ωB97X-D3(BJ) run on transition structure for RhH(CH2CHCH2)(SH)(CO) formation from Rh(CH2CHCH2)(CO) and H2S by gas-phase oxidative addition, singlet reaction channel finished: S-H distance (breaking bond) = 1.87 Å, S-H Mayer bond order (breaking bond) = 0.32, Rh-S distance (forming bond) = 2.31 Å, Rh-S Mayer bond order (forming bond) = 0.80, Rh-H distance (forming bond) = 1.56 Å, Rh-H Mayer bond order (forming bond) = 0.68
ωB97X-D3(BJ) run on transition state of the gas-phase oxidative addition WCp2 + H2S → WHCp2(SH), S = 1 pathway finished: S-H distance (breaking bond) = 1.81 Å, S-H Mayer bond order (breaking bond) = 0.33, W-S distance (forming bond) = 3.26 Å, W-S Mayer bond order (forming bond) = 0.29, W-H distance (forming bond) = 1.79 Å, W-H Mayer bond order (forming bond) = 0.59